Calculated properties

crystal  case  theory  remark  result
In-Ga-Zn oxide (amorphous, 2:1:1 metal atomic ratio)  O atom (of a hydroxyl; neighbours Ga at 1.91 Å (which has 4 O), Zn at 2.00 Å (4 O), In at 2.47 Å (7 O); H at 0.981 Å; 0.98 Å from the defect) at interstitial H (charge -1; as a hydroxyl; nearest metals Ga at 2.2 Å, Zn at 2.3 Å, In at 2.4 Å, In at 3.0 Å and In at 3.0 Å)  r2SCAN ΔSCF  a learned potential made the glass; it may ionize in a larger cell; metals trap two of the electrons, and in HSE06 such forms are almost never as stable as charge +1; without the cell's charged background, about 0.2 eV higher per unit of positive charge  XPS chemical shift ΔEb of the O 1s level relative to its mean in the defect-free film 1.33 eV
α-aluminium oxide  Hf_Al-F_O associate, charge 0, atom: O with 2 Al at 1.77 to 1.79 Å and 1 Hf at 2.05 Å, 2.0 Å from the defect  r2SCAN ΔSCF  such values missed their lab check  ΔEB(O 1s) relative to the perfect crystal -1.13 eV; O 1s BE shift due to initial-state effects, relative to the perfect lattice -0.73 eV; screening contribution to the O 1s binding-energy shift with respect to the pristine crystal -0.40 eV